Computed values

tetragonal HfO2, +3% (110) biaxial strain, out-of-plane dimension fixed by DFT (PBE) → lowest optical phonon frequency at Γ (imaginary shown as negative) -62.11 cm^-1, ε_∞ (isotropic average) 4.973 [measured: unstrained HfO2 (phase not stated): electronic permittivity = 4 (refractive index squared)]
GeBi2Se2Te2 in No. 160 by rVV10 → lowest optical phonon frequency at Γ (imaginary shown as negative) 32.28 cm^-1
Al8P3As5 in No. 38 by DFT (PBEsol) → lowest optical phonon frequency at Γ (imaginary shown as negative) 76.07 cm^-1
Mg3ZnO4 in Cmmm by PBEsol+D3(BJ) → lowest optical phonon frequency at Γ (imaginary shown as negative) 178.7 cm^-1
NbRu2Pt in No. 225 by RPBE → lowest optical phonon frequency at Γ (imaginary shown as negative) 97.10 cm^-1
TiMnCo in No. 74 by SevenNet-0 (machine-learned potential) → lowest optical phonon frequency at Γ (imaginary shown as negative) 91.22 cm^-1
2H-SiGe, (10-10) in-plane biaxial strain of +2.4% by DFT (r2SCAN) → lowest optical phonon frequency at Γ (imaginary shown as negative) 83.48 cm^-1
Fe4SbAs in No. 99 by PET-OMat-S (machine-learned potential) → lowest optical phonon frequency at Γ (imaginary shown as negative) 94.78 cm^-1